HSE06 predicts that P substituting for Si close to the interface of SiO<sub>2</sub> with the polar 4H-SiC surfaces (SiC side of interface 2 between C-face 4H-SiC(000-1) and SiO<sub>2</sub>, depth 1.4 Å, site with bonds to 4 C) (remark: one site in one model; one charge is only metastable; this method missed its lab check) has a defect level (+1/-1) above E<sub>V</sub> of 4H-SiC of 3.93 eV, a thermodynamic charge-transition level ε(+1/-1) below the conduction-band minimum of 4H-SiC of -0.80 eV, a thermodynamic transition level ε(+1/-1) relative to the valence band maximum of amorphous SiO<sub>2</sub> of 6.30 eV and a trap level (+1/-1) below E<sub>C</sub> of a-SiO<sub>2</sub> of 1.17 eV.